Simulation summary

Within LAK on r2SCAN geometries, a Ga atom (bonded to 4 O; 2.81 Å from the defect) at an O vacancy holding one H (charge -1; as H on metal; the missing O was bonded to 2 In and 1 Zn; nearest metals In at 2.0 Å, In at 2.1 Å, Zn at 2.4 Å, Ga at 2.8 Å and Ga at 2.9 Å) in amorphous InGaZnO4 (remark: such values missed their lab check; a learned potential made the glass; metals trap two of the electrons, and in HSE06 such forms are almost never as stable as charge +1) is found to have a C_Q(⁷¹Ga) of -19.0 MHz.
A Ga atom (bonded to 4 O at 1.77 to 2.00 Å) in amorphous-phase Ga<sub>2</sub>O<sub>3</sub> (defect-free, quenched sample 4) was studied in r2SCAN with semicore states (remark: such values missed their lab check; a learned potential made the glass), where its C_Q(⁷¹Ga) equals -36.0 MHz.